Simulation summary

According to DFT (r2SCAN), tetragonal ZrCd [P4/nmm] has an intraband plasma frequency of 4.56 eV, a v_F,rms of 4.93 ×10⁵ m/s, an interconnect figure of merit ρλ of 13.4 ×10⁻¹⁶ Ω m², a minimum plasma energy ħω_p of 3.80 eV, a Drude plasma energy (maximum over directions) of 4.90 eV and a ρλ along the most favorable axis of 11.1 ×10⁻¹⁶ Ω m².

At the DFT (r2SCAN) level, orthorhombic Mg2Zr3NiIr2Al [Amm2] shows a Zr 4d PDOS at E_F (states/eV/Zr atom) of 0.96, a Ni 3d PDOS at E_F (states/eV/Ni atom) of 0.43, an Ir 5d PDOS at E_F (states/eV/Ir atom) of 0.38 and an Al 3p PDOS at E_F (states/eV/Al atom) of 0.54.

According to DFT (r2SCAN), hexagonal Ag6AuBi [P-6m2] has a reflectance at 450 nm of 69 %, a reflectance at 550 nm of 65 %, a reflectance at 633 nm of 77 % and a reflectance at 650 nm of 77 %.

At the r2SCAN+rVV10 level, Rb3Bi2SbTe6 [C2/m] shows an electron effective mass for density of states calculations of 0.26 m_0, an effective density of states at the conduction band edge at 300 K of 3.3e+18 per cm³, an energy offset of the second conduction band from the first of 0.77 eV, an effective mass of holes of 1.6 m_0, an effective hole mass for density of states calculations of 8.2 m_0 and an effective density of states for holes at T = 300 K of 5.9e+20 per cm³.

According to DFT (r2SCAN), hexagonal Fe3Al2Ge [P63/mmc] has a germanium 4p occupation number per atom of 3.0 and a normalized first moment of the occupied Ge 4p projected density of states about E_F of -4.59 eV.

At the hybrid DFT (HSE06) level, orthorhombic CdSnSbP [I212121] shows a computed bandgap of 0.38 eV.

At the r2SCAN+rVV10 level, NaLiBa2Cl6 [P21/c] shows a b-axis electron effective mass of 1.9 m_0, an electron effective mass at 6° from the a axis of 2.3 m_0 and an effective mass of electrons at an angle of 6° to the normal of the ab plane of 7.4 m_0.

According to DFT (r2SCAN), tetragonal Sc2ZrAl [I-4m2] has a main component V_zz of the EFG tensor at Zr of -1.96 ×10²¹ V/m², a η_Q(Zr) of 0.50, a Zr NQCC (absolute value) of 8.36 MHz, a highest nuclear quadrupole resonance frequency of zirconium of 2.40 MHz, a main component V_zz of the EFG tensor at Al of 0.65 ×10²¹ V/m² and a η_Q(Al) of 0.08.

According to DFT (r2SCAN), cubic CaAu2Sn [Fm-3m] has a Bader partial charge averaged over Ca sites of 1.41 e, a Bader partial charge averaged over Au sites of -0.88 e and a Bader partial charge averaged over Sn sites of 0.35 e.

According to r2SCAN+rVV10, triclinic Gd7CoI12 [P1] has a formation energy per atom of -1.39 eV per atom.

According to r2SCAN+U, monoclinic Ga2V2O7 [C2/c] has a V magnetic moment of 0.78 Bohr magnetons.

At the DFT (r2SCAN) level, tetragonal Ca2Pt4CuSi3 [P-4m2] shows a Ca 3d PDOS at E_F (states/eV/Ca atom) of 0.39, a Pt 5d PDOS at E_F (states/eV/Pt atom) of 0.39, a Cu 3d PDOS at E_F (states/eV/Cu atom) of 0.17 and a Si 3p PDOS at E_F (states/eV/Si atom) of 0.58.